DFT results

Task: estimate the PBE0 result for AlInO₃ (R32).
Answer: calculated smallest direct gap 4.969 eV

Q: What does PBE give for TiTaC2 (P4/mmm)?
A: The density of states within about 0.2 eV of the Fermi level is 0.303 states/eV per atom and the mean Fermi velocity is 6.857 10⁵ m/s.